At the rev-vdW-DF2 level, the reaction NH3* → NH2* + H* on Ru(0001) precovered with 2.0 tmm per nm² (1.02 nm² cell, tmm: trimethylenemethane) (remark: this method missed its lab check on clean surfaces' barriers) shows an activation barrier from the adsorbed reactant of 1.09 eV, a reverse activation barrier from the separately adsorbed products of 1.48 eV and an energy of the transition state less that on the clean surface, both relative to the gas of 0.19 eV.
According to optB88-vdW//rev-vdW-DF2, the reaction CHCHCHC* → CCHCHC* + H* on Mo(110) (remark: the same calculation in rev-vdW-DF2 missed its lab check) has an activation barrier from the adsorbed reactant of 0.70 eV.
According to RPBE//rev-vdW-DF2, the dissociation of adsorbed CH2CH into adsorbed CH2C and H on Rh(211) has an activation barrier from the adsorbed reactant of 0.64 eV.